Computed values

Q: What does PBEsol give for BiIn₆Sb₂Te₂Se in C2/m, No. 12?
A: The density of states within about 0.4 eV of the Fermi level is 0.384 states/eV per atom, the shear modulus (Hill average) is 22.94 GPa, the Young's modulus (Hill average) is 60.17 GPa, the highest zone-centre vibration of the computed cell is 144.5 cm⁻¹, the Poisson's ratio (Hill average) is 0.312 and the longitudinal speed of sound in a polycrystal is 3.381 km/s.

Q: What does HSE12 give for AlB2-type MgB₂?
A: The density of states within about 0.4 eV of the Fermi level is 0.165 states/eV per atom.